| Crystal | Symmetry | System | Method | Remark | Result |
|---|---|---|---|---|---|
| anatase TiO₂(001) bearing 4.7 terminal OH groups per nm², after uptake of 3.1 HF per nm² | - | 1.28 nm² supercell | HSE06//r2SCAN+rVV10 | - | shift of the vacuum level from the unmodified surface (against the potential deep in the slab) -0.14 eV |
| 4H-SiC | No. 186 | copper replacing silicon (Cu_Si), Si_h site, net magnetic moment 1 μB when the charge is -2 and 0 μB when it is -3 | HSE06 + one-dimensional multiphonon theory | such values missed their lab check badly, and real capture can be far faster | direct multiphonon capture cross-section at 300 K (electron capture at charge -2) 1.7e-19 cm²; direct multiphonon capture cross-section at 150 K (electron capture at charge -2) 1.5e-20 cm²; direct multiphonon capture cross-section at 450 K (electron capture at charge -2) 5.1e-19 cm²; direct multiphonon capture coefficient at 300 K (electron capture at charge -2) 3.3e-12 cm³/s; activation energy of the capture cross-section near 300 K (electron capture at charge -2) 0.08 eV |
| aqueous-phase silicon–oxygen bond scission by H₃PO₄ in silicon oxynitride modeled as the Si(NH₂)₃-OSiH₃ cluster | - | 1 M etchant, 3 more waters treated explicitly, associative channel | ωB97M-V/SMD//B3LYP-D4 | this method missed its lab check | Gibbs energy of the reactant complex relative to the separated reactants (25 °C) -8.1 kJ/mol; Gibbs energy of the first transition state relative to the separated reactants (Si-O forms, 25 °C) 5.8 kJ/mol; Gibbs energy of the first intermediate relative to the separated reactants (adduct, 25 °C) -25.1 kJ/mol; Gibbs energy of the second intermediate relative to the separated reactants (adduct, 25 °C) 16.1 kJ/mol; Gibbs energy of the third transition state relative to the separated reactants (Si-O breaks, 25 °C) 23.4 kJ/mol; Gibbs energy of the product complex relative to the separated reactants (25 °C) -10.6 kJ/mol |
| MoOCl₂* → MoOCl* + Cl* on the Mo/Si-terminated (110) surface of tetragonal MoSi₂ | - | - | harmonic transition-state theory on rev-vdW-DF2 | this method missed its lab check on barriers; the saddle has no imaginary mode on a rigid slab | log10 of the forward rate constant in s⁻¹ (200 °C) 11.5; log10 of the forward rate constant in s⁻¹ (300 °C) 11.8; log10 of the forward rate constant in s⁻¹ (400 °C) 12.0; log10 of the backward rate constant in s⁻¹ (300 °C, per site at unit coverages) 11.2 |
| BNB(ads) → BN(ads) + B(ads) on the Ir(111) surface | - | - | harmonic transition-state theory on optB88-vdW//rev-vdW-DF2 | the same calculation in rev-vdW-DF2 missed its lab check on barriers | log10 of the forward rate constant in s⁻¹ (200 °C) -4.2; log10 of the forward rate constant in s⁻¹ (300 °C) -1.2; log10 of the forward rate constant in s⁻¹ (400 °C) 0.9; log10 of the backward rate constant in s⁻¹ (300 °C, per site at unit coverages) 7.5 |
| O-deficient orthorhombic Pca2_1 Hf₀.₇₅Zr₀.₂₅O₂ with uncompensated vacancies on 1.56% of the O sites | - | 0 GPa, one Hf₂₄Zr₈O₆₃ quasirandom supercell, spatially uniform +P to −P switching, tetragonal pathway | r2SCAN+rVV10 | - | volume per cation site (at the transition state) 33.29 Å³; calculated band gap (at the transition state) 1.68 eV |
| gas-phase reaction SiCl3(NHMe) → SiHCl3 + HN=CH2 | - | - | CCSD(T)//PBE0-D3(BJ) | not checked against measurements | activation enthalpy at 298 K (one step) 339.0 kJ/mol |
| single Mo adatom on Ge-substituted Cu(100) (Ge in 1/4 of the top layer) | - | - | r2SCAN+rVV10 | this method missed its lab check on metal adatoms; the added element's arrangement is assumed; one such structure, met by chance | adsorption energy from the free atom, once it has entered or rearranged the surface -4.064 eV |
| t-ZrO₂ (110) slab in vacuum (P42/nmc, 6 cation layers) | - | 1 adsorbed NH₃ per face per 26 Å² surface unit cell, indices based on a 3.6 × 3.6 × 5.2 Å unit cell | r2SCAN+rVV10 | not checked against measurements; it may have no barrier to the lower form; sensitive to the arrangement of H; only metastable | mean bond length of NH2 bound to 2 cations (at the face with the higher vacuum level) 2.33 Å; mean Bader charge of NH2 bound to 2 cations (at the face with the higher vacuum level) -0.63 e; mean bond length of O bound to 2 cations (at the face with the higher vacuum level) 2.02 Å; mean Bader charge of O bound to 2 cations (at the face with the higher vacuum level) -1.26 e; mean bond length of O bound to 3 cations (at the face with the higher vacuum level) 2.15 Å; mean Bader charge of O bound to 3 cations (at the face with the higher vacuum level) -1.36 e |
| surface dissociation step COOH* + * → CO₂* + H* on Al/Co-terminated CoAl(110) | - | - | rev-vdW-DF2 | this method missed its lab check | activation barrier from the adsorbed reactant 1.05 eV |
| otherwise H-covered Si(110) | - | band of the bend of GeH bonded to two Ge (one mode per cell) at the reacting site after the step GeH3* → GeH* + H2(g) (at two bonded surface atoms (Ge-GeH3 and Ge-H)), 1.3 nm² cell | rev-vdW-DF2 | not checked against measurements; the product may have lower forms | infrared intensity (per cell, field normal to the surface) 4.3 km/mol |
| gas-phase dissociation SnH(OMe)2⁺ → Sn(OMe)2⁺ (rearranged) + H | - | - | ωB97M-V//ωB97X-D3(BJ) | not checked against measurements | dissociation energy at 0 K 1.91 eV |